Crystal & Symmetry & Case & Method & Remark & Result & measured \\
\hline
HfCuIn & P63/mmc & - & DFT-PBEsol & - & formation energy -0.17 eV/atom & - \\
RbIrF6 & R-3m & - & PBEsol+SOC & - & magnetic moment 0.12 μB/atom & - \\
AgScTe2 & P-4m2 & - & MN15-L & - & theoretical smallest direct gap 2.164 eV & - \\
TlO3Cl & R3m & - & DFT-r2SCAN & - & lattice constant a 6.049 Å; density 5.585 g/cm³; mean distance to the nearest neighbour 1.795 Å & a = 6.06, c = 8.15 Å (G0_7), density = 5.5 g/cm³ (trigonal) \\
HfZrPb & P4/nmm & - & MACE-MPA-0 (machine-learned potential) & - & shear modulus (Hill average) 25.64 GPa; Young's modulus (Hill average) 70.86 GPa; elastic constant C11 111.2 GPa; elastic constant C12 96.75 GPa; elastic constant C13 79.93 GPa; elastic constant C33 171.6 GPa & - \\
CaO2 & Immm & ε_biax = -0.75% in the (100) plane & DFT-HSE06 & - & theoretical smallest direct gap 4.627 eV & - \\
AgInSe2O8 & C2/m & - & mBEEF & - & formation energy -0.98 eV/atom & - \\
Sr6Ca2N4Se & R3m & ε_biax = -0.8% in the (0001) plane & DFT-HSE06 & - & theoretical smallest direct gap 0.747 eV; energy relative to the unstrained cell 0.865 meV/atom; mean in-plane stress, positive in tension -0.655 GPa & - \\
Sc2PSe & P4/mmm & - & TM & - & formation energy -1.65 eV/atom & - \\
KNa2P & Fm-3m & - & DFT-r2SCAN & - & bulk modulus 27 GPa & - \\
K2Li2SnSe4 & C2/m & - & DFT-r2SCAN & doubtful & hole mass (harmonic mean over directions) 0.724 m_e & - \\
AlGa4PAs4 & R3m & pressurized to 2 GPa & DFT-HSE06 & - & theoretical smallest direct gap 1.879 eV & - \\
CrB-type ScSi & Cmcm & at 5 GPa & DFT-HSE06 & without LO-TO splitting & highest zone-center phonon 427 cm-1 & - \\
MgY2SiO6 & R-3 & - & HSE06+BSE & - & refractive index at 589 nm with excitons 2.077 & - \\
ScV2Ga4 & I4/mmm & - & r2SCAN+SOC & - & density of states within about 0.2 eV of the Fermi level 0.461 states/eV per atom & - \\
Ag2HgGeSe2Te2 & Fmm2 & - & PET-OMAD-S (machine-learned potential) & - & lowest optical phonon at the zone centre (negative if imaginary) 15.86 cm⁻¹ & - \\